First-principles data

* InAlP₂ (P-4m2) doped with silicon to 3.4×10²⁰ cm⁻³ (3.12% of the aluminum sites), ordered alloy, neutral dopants in a periodic supercell, undoped r2SCAN lattice parameters, without SOC: r2SCAN (remark: not checked against measurements) VBM energy of the doped crystal relative to the pristine VBM, after alignment at the host cores -0.012 eV, spectral weight retained by the valence band edge 99 %, silicon character of the valence band edge 0.1 %, ΔE_C on doping (host-core aligned) -0.039 eV, unfolded spectral weight of the conduction band minimum 95 %, Si contribution to the conduction band minimum 2.5 %
* bare diamond(100), with symmetric dimers (2×1), O atom (in OH; bonded to H, and to C of the surface) of reacted H2O (split into OH (on C) and H (on C)), coverage 0.99 per nm²: r2SCAN+rVV10 (remark: other products may be lower) oxygen–hydrogen bond length 0.97 angstrom, bond length between adsorbate O and surface C 1.40 angstrom, height above the topmost non-hydrogen atom of the adsorbate-free surface 1.4 angstrom
* O vacancy diffusing along the (100) twin boundary of m-ZrO₂, charge state 0: r2SCAN (remark: this method missed its lab check; a carrier is delocalized, so it depends on the cell's size; not relaxed in its magnetic state) minimum migration barrier over directions, relative to the bulk value -0.16 eV, migration barrier in the easiest direction minus the bulk's, plus the segregation energy -0.13 eV
* ordered Ga₀.₇₅Al₀.₂₅P (space group P4̄3m), Ce incorporated on the Ga sublattice (Ce_Ga), ordered alloy, chemical potentials referenced to the elemental phases: rev-vdW-DF2 with HSE06 band edges (remark: not checked against measurements) defect formation energy E^f for a mid-gap Fermi level 1.12 eV, ground-state defect charge for E_F − E_V = E_g/2 0.00 e
* 4H-carborundum, C-Ga pair (Cᵢ–Ga_Si), 4H polytype, charge 0, spin 1/2, on the quasi-cubic site of Si, about Cs symmetry, nucleus: Si with 4 C at 1.86 to 1.90 Å, 3.27 Å from the atom with the most spin, mean of 2 alike: PBEsol on HSE06 geometries (remark: rough, as it's sensitive to the k-mesh; the isotropic part lacks core polarization) isotropic part of the ²⁹Si hyperfine tensor -14.1 MHz, b(²⁹Si) (A∥ = a + 2b) -0.21 MHz
* non-crystalline ZrO₂ layer over a non-crystalline Al₂O₃ underlayer, O atom (bonded to 1 Al at 1.75 Å and 1 Zr at 1.94 Å with an angle of 177°; 1.5 Å from the defect's centre; 0.4 Å into the amorphous Al2O3 from the interface) at an O vacancy (charge +2; 0.5 Å into the amorphous Al2O3 from the interface) in a stack: PBEsol ΔSCF on HSE06 geometries (remark: atoms' shifts narrowly missed their lab check; one small model of the interface; includes a wider rearrangement of the stack; not converged with the cell's size) defect-induced shift in the O 1s binding energy of the same atom -0.09 eV, contribution of initial-state effects to the oxygen 1s XPS shift compared with the same atom without the defect -0.03 eV
* gaseous AlC12H33OSi3, the monomer of Al2(C4H11OSi)2(CH2SiMe3)4 (C4H11OSi has SMILES C[Si](C)(C)C[O-], CH2SiMe3 has SMILES C[Si](C)(C)[CH2-]), from the crystal with space group P-1, 2 formula units per primitive cell, hypothetical packing copied from the Ga analogue: rev-vdW-DF2 electric dipole moment 1.06 D, lowest harmonic wavenumber 26 1/cm
* amorphous Ga-Zn oxide (Ga:Zn = 2:1), Ga atom (bonded to 4 O at 1.81 to 1.90 Å), defect-free, quenched sample 7: r2SCAN (remark: such values missed their lab check; a learned potential made the glass) ⁷¹Ga NMR quadrupolar coupling parameter C_Q 15.8 MHz, EFG asymmetry parameter η 0.56
* gaseous Sn(dmae)2, name: bis(2-dimethylaminoethoxo)tin: B2GP-PLYP-D3(BJ)//ωB97X-D3(BJ) (remark: not checked against measurements) vertical ionisation energy (VIE) 7.23 eV, AIE 6.81 eV
* aqueous-phase hydrolysis of the W-O linkage by water in the WO₂(OH)-OWO₂OH cluster representing WO₃, hydrolysis pathway, in pure water, 2 extra water molecules treated explicitly: r2SCAN-D4/SMD//B3LYP-D4 (remark: this method missed its lab check; includes the metal's uptake of water; the metal may hold too few waters; forms with a further bridge, which can be much lower, were left out) Gibbs free energy of association of the separated reactants into the reactant complex at 25 °C -34.7 kJ/mol, ΔG_PC relative to isolated reactants (T = 25 °C) -13.7 kJ/mol
* AlHf (space group Cmcm), Cl at a vacancy of Al near Al on Hf's site: r2SCAN Δr(Cl, nearest ideal Al site) 0.74 angstrom
* COOH adsorbed on Ru(101̄5) precovered with 1.2 dmbd per nm², 1.69 nm² cell, dmbd: 2,3-dimethylbutadiene: rev-vdW-DF2 sum of net atomic Bader charges over the adsorbate -0.45 e, change in surface work function after adsorption 0.19 eV, wavenumber of the stiffest harmonic adsorbate mode 3515 1/cm
* interstitial H near the SiO₂ interfaces with the +c and −c polar faces of 4H-SiC (interface model 3), 4.9 Å into the 4H-SiC from interface 1, the Si face, (0001), of 4H-SiC against SiO2, bonded to 1 C + 1 Si at charge +1, bonded to 3 Si at charge -1, Fermi level at the VBM of 4H-SiC, against H2 molecules: HSE06 (remark: one site in one model; not checked against measurements) ΔH_f (q = +1) 0.54 eV, ΔH_f (q = 0) 2.97 eV, ΔH_f (q = -1) 4.21 eV
* β-trisilicon tetranitride, Sc incorporated on the Si sublattice (Sc_Si), charge 0, spin 1/2, about Cs symmetry, nucleus: N with 3 Si at 1.75 to 1.77 Å, 2.83 Å from the atom with the most spin, mean of 2 alike: DD-PBE0 on HSE06 geometries a_iso(¹⁴N) 7.53 MHz, dipolar hyperfine coupling T of ¹⁴N (A∥ = A_iso + 2T) 5.98 MHz, ¹⁴N NQCC -1.26 MHz, Voronoi atomic spin population ρ 0.105 electrons
* clean C54-TiSi₂(001) slab, F atom (bonded to C, and to Ti of the surface) of intact adsorbed octafluorocyclobutane, adsorbed at an areal density of 0.64/nm²: RPBE ΔSCF on r2SCAN+rVV10 geometries (remark: not checked against measurements; the thin slab distorts; the surface is metastable, as it has a lower form; at best metastable, as a reacted form is lower) F 1s binding energy shift relative to F bonded to C in gas-phase C₄F₈ (work function of the adsorbate-free surface added) -2.33 eV
* zinc-blende ZnSe, Sn incorporated on the Zn sublattice (Sn_Zn), M_tot = 1 μ_B at q = +1, M_tot = 0 μ_B at q = 0: r2SCAN + one-dimensional multiphonon theory with HSE06 coupling (remark: other routes probably dominate; such values missed their lab check badly, and real capture can be far faster) σ_n (direct multiphonon, 300 K, q = +1) 3e-14 cm², hole capture cross section by direct multiphonon emission at 300 K for the defect in charge state 0 1.2e-22 cm²